DFT results

MoTe₂, two-dimensional crystal, uniaxial Δa/a0 = +6% at fixed transverse dimensions, with a the shortest lattice vector by DFT (LDA) -> energy relative to the unstrained cell 23.64 meV/atom, uniaxial stress, positive in tension 3.831 N/m
orthorhombic Fe₂PtNi (Cmmm), (010) biaxial strain, ε∥ = -3%, ε⊥ = 0 by EAM (force field) -> energy relative to the unstrained cell 25.26 meV/atom, mean in-plane stress, positive in tension -12.27 GPa
cubic V (Im-3m), +1% isotropic strain within the (110) plane by PET-MAD-S 1.6 (machine-learned potential) -> energy relative to the unstrained cell 0.770 meV/atom, mean in-plane stress, positive in tension 0.938 GPa
monoclinic AgCu₂Al₃O₆ (C2/m), (001) biaxial strain, ε∥ = -1.5%, ε⊥ = 0 by DFT-PBEsol (remark: doubtful) -> energy relative to the unstrained cell 6.498 meV/atom